DFT results

The reaction CCTBA → CO* + C11H10Co2O5* (dissociative adsorption) on clean W(110) (in-plane supercell area 1.13 nm²) was studied in r²SCAN+rVV10 (remark: the saddle may be that of another motion), where its TS bond length of the Co–C bond that is cleaved equals 2.91 Å and its minimum possible magnitude of the imaginary frequency at the saddle point equals 33 cm-1.
Within r²SCAN+rVV10, the reaction Co(C5H5)(CO)* → Co(C5H5)* + CO* (further dissociation; following CoCp(CO)2 → Co(C5H5)(CO)* + CO*; the grafted Co is bonded to four Ta of the surface) on clean Ta(110) (in-plane supercell area 1.23 nm²) (remark: a structure isn't fully relaxed; the saddle may be that of another motion) is found to have a TS bond length of the Co–C bond that is cleaved of 3.11 Å and a minimum possible magnitude of the imaginary frequency at the saddle point of 52 cm-1.